We ran r2SCAN+U on Ni3NbO6 (No. 148) and found that its formation energy is -1.8 eV per atom.
We ran r2SCAN+U on Ca3ZnCoO6 (No. 167) and found that its bulk modulus is 139 GPa.
We ran r2SCAN on Ta3Be12C10 (No. 123) and found that its magnetization M is 0.0 μ_B/atom.
We ran r2SCAN+DMFT at 600 K with a fixed double counting on Mg4Sc5Ti3S16 (No. 166) (double counting: fixed, bands: r2scan, kelvin: 600) and found that its relative DMFT spectral weight of the magnetic ions at the poorer gap edge (taken as 0 for no gap or a gap set by a wide band) is 0.00 %.